crystal; space group; method; theoretical bandgap energy [eV]
orthorhombic O3Sr; Aea2, no. 41; DFT-HSE06; 4.52